With r²SCAN+rVV10, we obtain for the reaction AsH3(g) → AsH2* + H* (dissociative adsorption; AsH2 goes to the Ge atom and H to the P atom) at the two atoms of one dimer (bare Ge and bare P) on clean Ge(001)-(2×1) surface (lateral cell area of 2.56 nm²) (remark: this method missed its lab check on barriers) a transition-state energy (relative to the separated reactants) of 0.01 eV and a reverse barrier of 1.50 eV. Calculations on the reaction Si-N + H2 → Si-H + H-N of one molecule with one Si-N bond in hydrogenated amorphous silicon carbonitride (SiCN:H) with 21% H (modelled as Si46N32C26H28) (at one 1.79 Å bond picked as typical, with the attacked Si bonded to 4 N, and the leaving N to 3 Si at angles of 115° and 124° to the bond) with r²SCAN+rVV10 (remark: barely checked against measurements; the glass is a bond-switching model; this glass's gap and easiest reactions may be those of defects; probably about 0.2 eV too low, to judge by coupled cluster on molecules) yield a transition-state energy (relative to the free gas and the empty glass) of 2.42 eV and an activation barrier (from the molecule's lowest state beside the bond) of 1.96 eV. With r²SCAN on r²SCAN+rVV10 geometries, we obtain for the reaction Al-O + H2O → Al-OH + H-O of one molecule with one Al-O bond in vitreous LaAlO₃ (at a representative 1.75 Å Al–O bond, attacked Al coordinated by 4 O, leaving O by 2 Al and 2 La at 85°, 121° and 126° to the bond) (remark: barely checked against measurements; a learned potential made the glass; other bonds change too; probably about 0.2 eV too low, to judge by coupled cluster on molecules; the search is unsure in glasses with a metal) a transition-state energy (relative to the free gas and the empty glass) of 1.36 eV. With r²SCAN+rVV10, we obtain for the reaction Si-OH + CH3OH → Si-OCH3 + H2O of one molecule with one Si-OH bond in SiO₂ glass with six Si atoms per OH group (represented by Si₃₆O₇₅H₆) (for cleavage of one typical Si–O bond of length 1.61 Å, Si center bound to 4 O, departing O bound to 1 H and 1 Si, Si–O–H angle 123°) (remark: barely checked against measurements; the glass is a bond-switching model; probably about 0.2 eV too low, to judge by coupled cluster on molecules) a transition-state energy (relative to the free gas and the empty glass) of 0.98 eV. With rev-vdW-DF2 on r²SCAN+rVV10 geometries, we obtain for the reaction Ge-S + NH3 → Ge-NH2 + H-S of one molecule with one Ge-S bond in vitreous GeS₂ (site-averaged over 3 representative bonds) (remark: barely checked against measurements; a learned potential made the glass; probably about 0.2 eV too low, to judge by coupled cluster on molecules; at some sites a higher saddle may lie on the way) a transition-state energy (relative to the free gas and the empty glass) of 1.00 eV. With r²SCAN+rVV10, we obtain for the reaction Ge-Se + NH3 → Ge-NH2 + H-Se of one molecule with one Ge-Se bond in vitreous GeSe (for a single 2.43 Å bond selected for its low transition-state energy, attacked Ge coordinated by 2 Se and 2 Ge, leaving Se by 2 Ge, Ge–Se–Ge angle 94°) (remark: barely checked against measurements; a learned potential made the glass; probably about 0.2 eV too low, to judge by coupled cluster on molecules; the highest of 2 saddles) a transition-state energy (relative to the free gas and the empty glass) of 1.04 eV and an activation barrier (from the molecule's lowest state beside the bond) of 1.40 eV. Calculations on the etch step (*N)2(*NH)Si(NH2) + HF(g) + NH3(g) → (*N)2SiF(NH2)···*NH2 + NH3(g) (HF adding across the Si-N back bond (to *NH), with NH3 as the proton's relay) on β-Si3N4(0001) with 6.0 NH2 and 6.0 NH per nm² (1.50 nm² cell) with HSE06-D3(BJ)//r²SCAN+rVV10 (remark: r2SCAN+rVV10 missed its lab check on barriers; a lower path may exist) yield a transition-state energy (relative to the separated reactants) of 0.42 eV. Calculations on the reaction W-O + H2S → W-SH + H-O of one molecule with one W-O bond in vitreous WO₃ (at a typical W–O–W linkage of 109°, breaking bond 1.93 Å, target W bonded to 6 O, leaving O to 2 W) with PBE0-D3(BJ) on r²SCAN+rVV10 geometries (remark: barely checked against measurements; a learned potential made the glass; its cells are open ones, with large voids; probably about 0.2 eV too low, to judge by coupled cluster on molecules; the search is unsure in glasses with a metal; the attacked bond doesn't fully break; a higher saddle may lie on the way) yield a transition-state energy (relative to the free gas and the empty glass) of 0.71 eV and an activation barrier (from the molecule's lowest state beside the bond) of 1.26 eV.